DFT results

compound; space group; functional; result
Y2Mg3Cu; P6_3/mmc, #194; DFT (r2SCAN); "⟨q_Bader⟩(Y) 1.16 e; ⟨q_Bader⟩(Cu) -3.05 e"
ScZrFe2Ge2C; Cm, #8; DFT (r2SCAN); "⟨q_Bader⟩(Sc) 1.61 e; ⟨q_Bader⟩(Zr) 1.69 e; ⟨q_Bader⟩(Fe) 0.24 e; ⟨q_Bader⟩(Ge) -1.03 e; ⟨q_Bader⟩(C) -1.72 e"
Cs4AuICl2; I4/mmm, #139; r2SCAN+rVV10; "⟨q_Bader⟩(Cs) 0.82 e; ⟨q_Bader⟩(Au) -0.78 e; ⟨q_Bader⟩(I) -0.78 e; ⟨q_Bader⟩(Cl) -0.87 e"
Ni5PtSe8; F-43m, #216; DFT (r2SCAN); "⟨q_Bader⟩(Ni) 0.48 e; ⟨q_Bader⟩(Pt) -0.07 e; ⟨q_Bader⟩(Se) -0.29 e"
VCrMn; I4mm, #107; DFT (r2SCAN); "⟨q_Bader⟩(V) 0.48 e; ⟨q_Bader⟩(Cr) -0.12 e; ⟨q_Bader⟩(Mn) -0.37 e"
BaRhO2; Cmcm, #63; DFT (r2SCAN); "⟨q_Bader⟩(Ba) 1.57 e; ⟨q_Bader⟩(Rh) 0.70 e; ⟨q_Bader⟩(O) -1.13 e"
Ca3Mg8Zn3; Immm, #71; DFT (r2SCAN); "⟨q_Bader⟩(Ca) 1.28 e; ⟨q_Bader⟩(Mg) 0.31 e; ⟨q_Bader⟩(Zn) -2.11 e"
Ag6Se2F; C2/m, #12; DFT (r2SCAN); "⟨q_Bader⟩(Ag) 0.32 e; ⟨q_Bader⟩(Se) -0.58 e; ⟨q_Bader⟩(F) -0.77 e"
Ni5InAs; P4/mmm, #123; DFT (r2SCAN); "⟨q_Bader⟩(Ni) -0.06 e; ⟨q_Bader⟩(In) 0.53 e; ⟨q_Bader⟩(As) -0.25 e"
Na2Ce2Br7; Imm2, #44; r2SCAN+U; "⟨q_Bader⟩(Na) 0.90 e; ⟨q_Bader⟩(Ce) 1.80 e; ⟨q_Bader⟩(Br) -0.77 e"
Gd3Ru2Ge3; Cmcm, #63; DFT (r2SCAN); "⟨q_Bader⟩(Gd) 1.47 e; ⟨q_Bader⟩(Ru) -0.94 e; ⟨q_Bader⟩(Ge) -0.84 e"
Sr2Cu15Zn2; R-3m; DFT (r2SCAN); "⟨q_Bader⟩(Sr) 1.35 e; ⟨q_Bader⟩(Cu) -0.20 e; ⟨q_Bader⟩(Zn) 0.16 e"
Ca2Au3Ga5; Ibam, #72; DFT (r2SCAN); "⟨q_Bader⟩(Ca) 1.45 e; ⟨q_Bader⟩(Au) -1.19 e; ⟨q_Bader⟩(Ga) 0.14 e"
RbNdTe2; R-3m; r2SCAN+rVV10; "⟨q_Bader⟩(Rb) 0.78 e; ⟨q_Bader⟩(Nd) 1.79 e; ⟨q_Bader⟩(Te) -1.28 e"
Ba2Pt3InSn4; P-4m2; DFT (r2SCAN); "⟨q_Bader⟩(Ba) 1.28 e; ⟨q_Bader⟩(Pt) -1.28 e; ⟨q_Bader⟩(In) 0.11 e; ⟨q_Bader⟩(Sn) 0.29 e"
Ti3Mo2Zn; Cmmm, #65; DFT (r2SCAN); "⟨q_Bader⟩(Ti) 1.11 e; ⟨q_Bader⟩(Mo) -1.17 e; ⟨q_Bader⟩(Zn) -0.98 e"